Computed values

Formula	Space group	Case	Functional	Remark	Result	experimental value
Ba2SiSSe3	P21/m, no. 11	point defect P_Se (site 1 of 2), 16.7% P doping	WC	-	net spin moment of the cell 1 μB; largest spin moment on one atom 0.260 μB	-
TiHf2Mg3N6	C2/m, no. 12	-	optB86b-vdW	-	calculated smallest direct gap 0.979 eV	-
zirconium dodecaboride	Fm-3m, no. 225	(001) surface, t_film = 7.4 Å	sX-LDA	-	work function 5.60 eV	-
In2Zn4Zr3	C2/m, no. 12	(001) surface, t_film = 14.7 Å	r²SCAN	-	density of states within about 0.2 eV of the Fermi level 0.426 states/eV per atom	-
platinum	-	(311) surface, t_film = 3.5 Å	r²SCAN	-	work function 5.44 eV	Pt (fcc (A1), Fm-3m): work function = 5.3 eV (thermionic)
AlTa4B10	P6/mmm, no. 191	-	HSE06	-	energy of formation -0.59 eV per atom	-
ZnCuIrSr	R3m, no. 160	(11-20) surface, t_film = 6.4 Å	HSE06	-	work function 3.30 eV	-
Mg3Zn5O8	R3m	neutral Zn vacancy (site 4 of 5), 48-atom cell	WC	doubtful: the moment doesn't fit the electron count, so bands are partly filled on this k-mesh	calculated widest gap near the Fermi level 1.237 eV; calculated gap between filled and empty levels 0.000 eV	-